Computed values

- Nb$_4$VN$_5$ [C2/m, No. 12]: DFT (r2SCAN) (remark: not the ground state) net spin moment 0.16 Bohr magnetons per atom